Computed values

Conduction electrons in Ge₄O₉Sn (space group C2, monoclinic) was studied in HSE06+SOC, where its peak relaxation-time-normalized power factor at room temperature equals 19 ×10¹⁰ W/(m K² s), its peak relaxation-time-normalized power factor at 600 K equals 37 ×10¹⁰ W/(m K² s) and its peak relaxation-time-normalized power factor at 900 K equals 42 ×10¹⁰ W/(m K² s).

Within HSE06+SOC, conduction electrons in Lu₄O₉Sr₃ (space group R3, rhombohedral) is found to have a peak relaxation-time-normalized power factor at room temperature of 2.7 ×10¹⁰ W/(m K² s), a peak relaxation-time-normalized power factor at 600 K of 7.2 ×10¹⁰ W/(m K² s) and a peak relaxation-time-normalized power factor at 900 K of 13 ×10¹⁰ W/(m K² s).

Within r²SCAN+SOC, conduction electrons in AlBiCdTe (space group R3m, rhombohedral) (remark: The undoped crystal's own electrons and holes change the coefficient by 10 μV/K or more up to 10¹⁸ per cm³ at 600 K and up to 10¹⁸ at 900 K, and the second set's often at heavier doping and lower temperature too. Those values hang on the gap, and on giving electrons and holes the same relaxation time. r2SCAN can close a real gap. HSE06 gives these bands a gap of 0.08 eV) is found to have a maximum power factor per unit relaxation time (PF/τ) for Seebeck magnitudes ≥ 100 μV/K at 900 K of 5.7 ×10¹⁰ W/(m K² s).

Conduction electrons in GaGeNSr₂ (space group P2₁/m, monoclinic) was studied in r²SCAN+SOC (remark: The undoped crystal's own electrons and holes change the coefficient by 10 μV/K or more up to 10¹⁸ per cm³ at 300 K, up to 10²⁰ at 600 K and up to 10²⁰ at 900 K, and the second set's often at heavier doping and lower temperature too. Those values, of which some even have their sign reversed, hang on the gap, and on giving electrons and holes the same relaxation time. r2SCAN usually makes a gap too narrow. HSE06 gives these bands a gap of 0.50 eV), where its peak relaxation-time-normalized power factor at room temperature equals 11 ×10¹⁰ W/(m K² s), its peak relaxation-time-normalized power factor at 600 K equals 25 ×10¹⁰ W/(m K² s) and its peak relaxation-time-normalized power factor at 900 K equals 37 ×10¹⁰ W/(m K² s).

Electrons in CdGaSbTe (space group R3m) was studied in r²SCAN+SOC (remark: The undoped crystal's own electrons and holes change the coefficient by 10 μV/K or more up to 10¹⁸ per cm³ at 600 K and up to 10¹⁸ at 900 K, and the second set's often at heavier doping and lower temperature too. Those values hang on the gap, and on giving electrons and holes the same relaxation time. r2SCAN usually makes a gap too narrow. HSE06 gives these bands a gap of 0.41 eV), where its maximum power factor per unit relaxation time (PF/τ) for Seebeck magnitudes ≥ 100 μV/K at room temperature equals 0.60 ×10¹⁰ W/(m K² s) and its maximum power factor per unit relaxation time (PF/τ) for Seebeck magnitudes ≥ 100 μV/K at 600 K equals 2.7 ×10¹⁰ W/(m K² s).

Within HSE06+SOC, free holes in Ca₂NSbSr (space group P4/mmm, tetragonal) is found to have a peak relaxation-time-normalized power factor at room temperature of 3.9 ×10¹⁰ W/(m K² s), a peak relaxation-time-normalized power factor at 600 K of 11 ×10¹⁰ W/(m K² s) and a peak relaxation-time-normalized power factor at 900 K of 23 ×10¹⁰ W/(m K² s).

Within r²SCAN+SOC, electrons in Dy2CdGe2 (space group P4/mbm) (remark: The undoped crystal's own electrons and holes change the coefficient by 10 μV/K or more up to 10²¹ per cm³ at 300 K, up to 10²¹ at 600 K and up to 10²¹ at 900 K, and the second set's often at heavier doping and lower temperature too. Those values, of which some even have their sign reversed, hang on the overlap, and on giving electrons and holes the same relaxation time. r2SCAN can close a real gap. In the DFT code and without spin-orbit coupling, HSE06 gives these bands no gap) is found to have a peak relaxation-time-normalized power factor at room temperature of 0.00047 ×10¹⁰ W/(m K² s).

Within r²SCAN+SOC, free holes in AsOYZn (space group P4/nmm, tetragonal) is found to have a peak relaxation-time-normalized power factor at room temperature of 25 ×10¹⁰ W/(m K² s), a peak relaxation-time-normalized power factor at 600 K of 61 ×10¹⁰ W/(m K² s) and a peak relaxation-time-normalized power factor at 900 K of 91 ×10¹⁰ W/(m K² s).

Conduction electrons in AsSbSe₃ (space group P2₁/m, monoclinic) was studied in r²SCAN+SOC (remark: The undoped crystal's own electrons and holes change the coefficient by 10 μV/K or more up to 10¹⁹ per cm³ at 600 K and up to 10²⁰ at 900 K, and the second set's often at heavier doping and lower temperature too. Those values hang on the gap, and on giving electrons and holes the same relaxation time. r2SCAN usually makes a gap too narrow. HSE06 gives these bands a gap of 0.54 eV), where its peak relaxation-time-normalized power factor at room temperature equals 14 ×10¹⁰ W/(m K² s), its peak relaxation-time-normalized power factor at 600 K equals 34 ×10¹⁰ W/(m K² s) and its peak relaxation-time-normalized power factor at 900 K equals 49 ×10¹⁰ W/(m K² s).

Holes in Ba2Ag2SbP (space group P-6m2) was studied in HSE06+SOC, where its maximum power factor per unit relaxation time (PF/τ) for Seebeck magnitudes ≥ 100 μV/K at room temperature equals 2.2 ×10¹⁰ W/(m K² s), its maximum power factor per unit relaxation time (PF/τ) for Seebeck magnitudes ≥ 100 μV/K at 600 K equals 8.1 ×10¹⁰ W/(m K² s) and its maximum power factor per unit relaxation time (PF/τ) for Seebeck magnitudes ≥ 100 μV/K at 900 K equals 18 ×10¹⁰ W/(m K² s).

Conduction electrons in N₂O₃Zr₃ (space group Cm, monoclinic) was studied in r²SCAN+SOC, where its peak relaxation-time-normalized power factor at room temperature equals 9.6 ×10¹⁰ W/(m K² s), its peak relaxation-time-normalized power factor at 600 K equals 20 ×10¹⁰ W/(m K² s) and its peak relaxation-time-normalized power factor at 900 K equals 28 ×10¹⁰ W/(m K² s).

Conduction electrons in AgF₆MgRh (space group P3̄1c, trigonal) was studied in HSE06+SOC (remark: The electrons are so heavy that they may hop rather than move in bands, which the calculation assumes), where its peak relaxation-time-normalized power factor at room temperature equals 15 ×10¹⁰ W/(m K² s), its peak relaxation-time-normalized power factor at 600 K equals 18 ×10¹⁰ W/(m K² s) and its peak relaxation-time-normalized power factor at 900 K equals 16 ×10¹⁰ W/(m K² s).

Holes in BiZnO2F (space group P4mm) was studied in HSE06+SOC, where its peak relaxation-time-normalized power factor at room temperature equals 12 ×10¹⁰ W/(m K² s), its peak relaxation-time-normalized power factor at 600 K equals 22 ×10¹⁰ W/(m K² s) and its peak relaxation-time-normalized power factor at 900 K equals 33 ×10¹⁰ W/(m K² s).

Within HSE06+SOC, conduction electrons in AgPt₂S₄ (space group P2/m, monoclinic) is found to have a peak relaxation-time-normalized power factor at room temperature of 7.6 ×10¹⁰ W/(m K² s), a peak relaxation-time-normalized power factor at 600 K of 23 ×10¹⁰ W/(m K² s) and a peak relaxation-time-normalized power factor at 900 K of 41 ×10¹⁰ W/(m K² s).

Within HSE06+SOC, conduction electrons in orthorhombic N₅Ta₃ is found to have a peak relaxation-time-normalized power factor at room temperature of 7.3 ×10¹⁰ W/(m K² s), a peak relaxation-time-normalized power factor at 600 K of 22 ×10¹⁰ W/(m K² s) and a peak relaxation-time-normalized power factor at 900 K of 44 ×10¹⁰ W/(m K² s).

Within HSE06+SOC, free holes in N₈Si₅Sr₂ (space group Pmn2₁, orthorhombic) is found to have a peak relaxation-time-normalized power factor at room temperature of 9.9 ×10¹⁰ W/(m K² s), a peak relaxation-time-normalized power factor at 600 K of 21 ×10¹⁰ W/(m K² s) and a peak relaxation-time-normalized power factor at 900 K of 28 ×10¹⁰ W/(m K² s).